Calculated properties

Q: What does PBEsol on rescaled r2SCAN geometries give for a substrate-free layer, 1.09 nm thick, parallel to the (110) plane of iridium in Fm-3m ([1-10] transport, 8 ML slab, 300 K) (remark: not checked against measurements; a lower magnetic state may have been missed; functionals differ widely on its moments)?
A: The ballistic conductance normalised to width is 23.3 G₀/nm, the ballistic electrical conductance divided by cross-section area is 1.67 ×10¹⁵ S/m², the Sharvin conductance per unit area relative to the bulk value is 0.816 and the (σ/τ)/(σ/τ)_bulk at equal constant τ is 0.557.

Q: What does harmonic transition-state theory on optB88-vdW//rev-vdW-DF2 give for decomposition of adsorbed CHC to adsorbed CH and adsorbed atomic carbon on N/Ti-terminated TiN(100) (remark: the same calculation in rev-vdW-DF2 missed its lab check on barriers)?
A: The log10 of the forward rate coefficient in s⁻¹ at 200 °C is -10.7, the log10 of the forward rate coefficient in s⁻¹ at 300 °C is -6.8, the log10 of the forward rate coefficient in s⁻¹ at 400 °C is -4.1 and the 300 °C reverse rate constant per site at unit coverages, log10(k/s⁻¹) is 9.2.

Q: What does r2SCAN with semicore states give for a Ga atom (bonded to 4 O at 1.85 to 1.88 Å) in amorphous In-Ga-Zn oxide (In:Ga:Zn = 5:1:6) (defect-free, quenched sample 3) (remark: such values missed their lab check; a learned potential made the glass)?
A: The ⁷¹Ga C_Q is -12.6 MHz.

Q: What does RPBE on r2SCAN+rVV10 geometries give for single Sn atom on freestanding 1T-ZrS2 monolayer with two S vacancies at nearest sites on opposite faces (remark: not checked against measurements; may not be converged; the empty opening is metastable; assumes that the spin changes freely)?
A: The activation energy for penetration of the sheet from the site where it lands is 0.96 eV.

Task: estimate the scalar-relativistic PBE0 result for a pair of neutral Li and Mg atoms in vacuum (lowest-lying state found, classical elastic scattering, repulsive part of the interaction, vs. relative kinetic energy) (remark: not checked against measurements).
Answer: σMT(E = 100 eV) 1.31 Å², σMT(E = 300 eV) 0.592 Å², σMT(E = 1000 eV) 0.184 Å² and σMT(E = 3000 eV) 0.0557 Å²

Task: estimate the HSE06 ΔSCF on r2SCAN+rVV10 geometries result for a C atom (in C2H6N; bonded to 3 H and N) of the adsorbed product of the step SiMe3(NMe2) → SiMe3* + NMe2* on clean hexagonal La2O3(0001) (adsorbed at an areal density of 0.83/nm²) (remark: its lab check passed, but had no case like this; the product may have lower forms; a little less sure, as it converged slowly).
Answer: EB(C 1s) (adsorbate-free surface E_vac = 0, calibrated to one experimental line) 289.73 eV

Task: estimate the LAK on r2SCAN geometries result for an O atom (bonded to 1 In, 1 Ga and 2 Zn; 3.80 Å from the defect) at interstitial H (charge -1; as a hydroxyl; nearest metals Zn at 2.4 Å, Zn at 2.5 Å, In at 2.6 Å, In at 2.6 Å and In at 2.7 Å) in amorphous In-Ga-Zn oxide (In:Ga:Zn = 2:1:3) (remark: such values missed their lab check; a learned potential made the glass; metals trap two of the electrons, and in HSE06 such forms are almost never as stable as charge +1; includes a lasting rearrangement of the glass; the sign means little, as η is near 1).
Answer: electric quadrupole coupling constant C_Q of the O-17 nucleus -1.95 MHz

Q: What does RPBE//rev-vdW-DF2 give for adsorbed NH2 on Si–Ti-terminated C54-TiSi2(131) (lattice constants ordered a < b < c) (remark: the same calculation in rev-vdW-DF2 missed its lab check)?
A: The formation energy relative to NH3(g) and H2(g) is -0.63 eV.

Task: estimate the HSE06 result for the C_{i} defect in ordered GeSe0.75S0.25 in P-1 (chemically ordered alloy).
Answer: shortest C–S bond length, q = +2 1.79 angstrom, shortest C–S bond length, q = 0 1.78 angstrom and shortest C–S bond length, q = -2 1.76 angstrom

Task: estimate the rev-vdW-DF2//r2SCAN+rVV10 result for BuPO3H2 adsorbed on hydroxylated monoclinic HfO2(-111), with 2.3 terminal OH and 2.3 bridging OH per nm² (coverage 0.76 per nm², reacted: split into C4H10PO3 (on Hf) and H (on O), 1 O-H bond opened) (remark: not checked against measurements; other products may be lower).
Answer: energy change on reactive adsorption of the gas-phase molecule (negative if exothermic) -3.17 eV

Q: What does r2SCAN give for the Ag_{W} defect in ditungsten carbide in P-31m (rich limits from the elemental reference phases or the onset of spontaneous vacancy formation, neglecting secondary compound phases) (remark: not checked against measurements)?
A: The dissolution energy of Ag from bulk Ag (W-rich) is 2.43 eV and the dissolution energy of Ag from bulk Ag (C-rich) is 2.39 eV.

Q: What does harmonic transition-state theory on optB88-vdW//rev-vdW-DF2 give for CH2CH(ads) → C2H2(ads) + H(ads) on the Mo(111) surface (remark: the same calculation in rev-vdW-DF2 missed its lab check on barriers)?
A: The log10 of the forward rate coefficient in s⁻¹ at 200 °C is 10.2, the log10 of the forward rate coefficient in s⁻¹ at 300 °C is 10.6, the log10 of the forward rate coefficient in s⁻¹ at 400 °C is 11.0 and the 300 °C reverse rate constant per site at unit coverages, log10(k/s⁻¹) is 3.6.

Task: estimate the PBE0-D3(BJ) on r2SCAN+rVV10 geometries result for the reaction Hf-O + HF → Hf-F + H-O of one molecule with one Hf-O bond in non-crystalline Hf2Si2O5N2 (for the bond with the lowest-energy transition state found) (remark: barely checked against measurements; a learned potential made the glass; probably about 0.2 eV too low, to judge by coupled cluster on molecules; the search is unsure in glasses with a metal; the molecule may have easier ways to react; the attacked bond doesn't fully break).
Answer: barrier to reaction from the molecule's energetically most favourable state beside the bond 0.12 eV

Task: estimate the ωB97M-V//ωB97X-D3(BJ) result for the gas-phase dissociative electron attachment e⁻ + GeCl4(PMe3) → GeCl3(PMe3) + Cl⁻ (remark: not checked against measurements).
Answer: reaction threshold energy from thermochemistry at 0 K -0.37 eV

Q: What does ωB97M-V//ωB97X-D3(BJ) give for the gas-phase dissociation HfCl3(NMe2)⁺ → HfCl2(NMe2)⁺ + Cl (remark: not checked against measurements)?
A: The dissociation energy at 0 K is 3.57 eV.

Task: estimate the ωB97M-V/SMD//B3LYP-D4 result for the aqueous cleavage of the Al-N bond of Al(OH)2(H2O)-NHAl(OH)2(H2O) (a cluster model of AlN) by H2SO4 (3 further explicit waters, etchant at 1 mol/L, its parts already together, a path on which the metal first binds the new group) (remark: this method missed its lab check; includes the metal's uptake of water; the metal may hold too few waters; forms with a further bridge, which can be much lower, were left out).
Answer: electronic complexation energy (reactant complex minus separated reactants) -105.1 kJ mol⁻¹, electronic energy of TS1 (Al–O bond formation and H transfer) relative to the separated reactants -104.9 kJ mol⁻¹, electronic energy of the intermediate (bond intact, new non-water ligand on the metal) relative to separated reactants -189.4 kJ mol⁻¹, electronic energy change from the isolated reactants to transition state 2 (Al-N bond dissociation) -78.6 kJ mol⁻¹ and electronic energy of the product complex relative to the isolated reactants -165.0 kJ mol⁻¹

Q: What does ωB97M-V//PBE0-D3(BJ) give for the gas-phase reaction ScCl2(SH) → ScCl2 + SH (remark: not checked against measurements)?
A: The BDE_298 is 372.7 kJ mol⁻¹, the G(products) − G(reactants) at 298 K and 1 bar is 331 kJ mol⁻¹, the G(products) − G(reactants) at 500 K and 1 bar is 302 kJ mol⁻¹ and the G(products) − G(reactants) at 700 K and 1 bar is 273 kJ mol⁻¹.

Task: estimate the rev-vdW-DF2 result for the reaction AlHCl* → AlH* + Cl* on Co(0001) (remark: this method puts whole depositions too far uphill).
Answer: surface reaction energy ΔE, each adsorbate in its own cell -0.28 eV

Task: estimate the PBE0-D3(BJ)//ωB97X-D3(BJ) result for the SbO2 + F⁺ + 2e⁻ channel in the electron ionization of gas-phase SbO2F (remark: not checked against measurements).
Answer: reaction threshold energy from thermochemistry at 0 K 20.94 eV

Q: What does DD-PBE0 give for substitutional N at the O site in a-InGaZnO with In:Ga:Zn = 3:1:2 (remark: a learned potential made the glass; not checked against measurements, and a related check on crystals missed; a single hole may be bound too weakly)?
A: The standard deviation over sites of the effective correlation energy U is 0.94 eV.

Task: estimate the PBE0-D3(BJ) result for gaseous HfCp2F2.
Answer: electric dipole moment 3.16 D, E_HOMO -6.93 eV, calculated E_LUMO − E_HOMO 6.31 eV, zero-point energy (ZPE) 454.9 kJ mol⁻¹, standard entropy S° at 298 K 461 J/(mol K) and harmonic wavenumber of the strongest infrared band 825 1/cm

Q: What does RPBE//rev-vdW-DF2 give for the reaction Cu(iPr-amd)* → Cu(CH3CH(CH2)NC(CH3)NCH(CH3)CH3)* + H* on Al-terminated θ-CuAl2(001) precovered with 15.9 Al per nm² (1.83 nm² cell, iPr-amd: N,N'-diisopropylacetamidinate) (remark: the clean surface was searched harder than the layer)?
A: The change in apparent activation energy relative to the clean surface, both measured from the gas phase is 0.24 eV.

Task: estimate the ωB97X-D3(BJ) result for gaseous iPrOH⁺ (doublet, cation of: isopropanol).
Answer: zero-point energy correction 2.886 eV

Task: estimate the PBEsol result for scandium-doped wurtzite AlN (33.3% of cation sites) (film orientation (0001), +3% biaxial strain, single quasi-random Al32Sc16N48 supercell, mono-domain) (remark: not checked against measurements; functionals disagree widely).
Answer: d33,f (clamped film, out-of-plane) 38.61 pm/V

Task: estimate the detailed balance with unit sticking on optB88-vdW//rev-vdW-DF2 result for MoOCl2 adsorbed on Si-terminated tetragonal MoSi2(112) (remark: the same calculation in rev-vdW-DF2 missed its lab check on binding energies; some starts fell apart, so it may be short-lived).
Answer: base-10 logarithm of the desorption rate constant in s⁻¹ at 200 °C -22.6, base-10 logarithm of the desorption rate constant in s⁻¹ at 300 °C -15.4 and base-10 logarithm of the desorption rate constant in s⁻¹ at 400 °C -10.4

Q: What does HSE06 give for the Sn_{Si} defect in disilicon dinitride oxide in Cmc21 (total magnetization (μB): 1 for q = -1, 0 for q = -2) (remark: one charge is never the lowest (negative U))?
A: The offset ΔQ of the potential energy curve minima for charge states -1 and -2 is 5.39 amu^½ Å and the peak atomic displacement for the -1/-2 charge-state pair is 0.86 angstrom.

Q: What does HSE06 give for interstitial Rh in diamond cubic Si in Fd-3m (charge 0, spin 1/2, about C2v symmetry, nucleus: Si with 4 Si at 2.34 to 2.39 Å and 1 Rh at 2.50 Å, 2.5 Å from the atom with the most spin, mean of 2 alike) (remark: sensitive to the k-mesh)?
A: The net unpaired spin inside the atomic Voronoi polyhedron is 0.049 electrons, the PAW-sphere s spin population of the atom is 0.002 electrons, the atomic p spin population ρp (PAW sphere) is 0.024 electrons and the d-orbital spin population in the atom's PAW sphere is -0.001 electrons.

Q: What does HSE06-D3(BJ)//r2SCAN+rVV10 give for the reaction O-[C3H9Si]* + MoCl5 → O-MoCl4* + [C3H9Si]Cl at a full inhibitor layer of (dimethylamino)trimethylsilane (bound by SiMe3(NMe2) + H* → SiC3H9* + C2H7N; 2.7 per nm²) on OH-terminated amorphous Al2O3 (7.2 OH nm⁻²) (cell footprint 1.11 nm²) (remark: not checked against measurements; one patch of a glass that a learned potential made; the slab has a lower form)?
A: The ETS − E(separated reactants) is 0.61 eV, the barrier height measured from the adsorbed state is 1.44 eV, the adsorbed-product state energy with respect to the isolated reactants is -1.47 eV and the ΔE, separated reactants → separated products is -0.90 eV.

Q: What does r2SCAN with semicore states give for an O atom (bonded to 2 In and 1 Ga at 1.81 to 2.28 Å) in amorphous phase of In-Ga-Zn-O with 4:1:1 cation stoichiometry (no defects, quench #2) (remark: such values missed their lab check; a learned potential made the glass)?
A: The electric quadrupole coupling constant C_Q of the O-17 nucleus is 4.65 MHz.

Q: What does transition-state theory on HSE06-D3(BJ)//r2SCAN+rVV10 give for the reaction O-H* + MoCp2H2 → O-MoH(C5H5)2* + H2 (MoCp2H2 = bis(cyclopentadienyl)dihydridomolybdenum) on OH-terminated amorphous TiO2 (4.1 OH nm⁻²) (lateral cell area 1.46 nm², under 10 Pa of gas) (remark: not checked against measurements; one patch of a glass that a learned potential made)?
A: The base-10 logarithm of the product desorption rate constant in s⁻¹ at 250 °C is 12.4.

Q: What does r2SCAN on HSE06 geometries give for the F_{As} defect in gallium arsenide (charge +1, spin 1/2, about Cs symmetry, nucleus: Ga with 4 As at 2.45 to 2.47 Å, 4.06 Å from the atom with the most spin) (remark: this charge is never the stable one; the isotropic part lacks core polarization; in a test radical the isotropic part was over 25% off the all-electron value)?
A: The ⁶⁹Ga isotropic hyperfine coupling is 103 MHz and the axial hyperfine coupling constant b of ⁶⁹Ga (with A∥ = a + 2b) is 5.34 MHz.

Q: What does r2SCAN+rVV10 give for the reaction B-O + H2 → B-H + H-O of one molecule with one B-O bond in borophosphosilicate glass with a 3:2:14 molar ratio of boron to phosphorus to silicon (model composition Si28B6P4O75) (single site chosen for a low-energy product: bond length 1.36 Å, B under attack bound to 3 O, departing O bound to 1 B and 1 Si with a bond angle of 149°) (remark: the glass is a bond-switching model)?
A: The zero-point contribution to the precursor-state energy (referenced to the gas-phase molecule and pristine glass) is 0.07 eV and the ZPE of the transition state minus that of the free gas and the empty glass is 0.14 eV.